Sr2MgGa2 (P4/mbm) by r2SCAN => Bader partial charge averaged over Sr sites 1.28 e, Bader partial charge averaged over Mg sites 0.61 e, Bader partial charge averaged over Ga sites -1.59 e
YRh2Sn4 intermetallic (No. 62) by r2SCAN => minimum Rh–Sn interatomic distance 2.68 angstrom, minimum Y–Sn interatomic distance 3.14 angstrom
Zr2Ru5GeB2 (P4/mbm) by r2SCAN => interband ε_2 at 3 eV 21, interband ε_2 at 5 eV 14
V4Rh5Pt4 intermetallic (No. 87) by r2SCAN => formation enthalpy -0.48 eV/atom
NdCoSb2 (neodymium cobalt antimonide) (No. 129) by HSE06 (remark: 4f levels left out) => computed band gap 0.00 eV
ZnPd2PtO6 (zinc palladium platinum oxide) (No. 65) by HSE06 => computed E_g^dir 0.23 eV, computed fundamental gap including spin–orbit effects 0.06 eV, computed lowest direct bandgap including spin-orbit interaction 0.06 eV
C13H20ClN3O2 (No. 2) by r2SCAN+rVV10 => number of 2p electrons per carbon atom in filled states 2.8, C 2p-band center vs. VBM (occupied states) -4.87 eV, number of 1s electrons per hydrogen atom in filled states 0.7, H 1s-band center vs. VBM (occupied states) -5.52 eV, number of 2p electrons per oxygen atom in filled states 4.4, O 2p-band center vs. VBM (occupied states) -3.74 eV
La5InS8 (lanthanum indium sulfide) (No. 82) by r2SCAN => formation enthalpy -2.26 eV/atom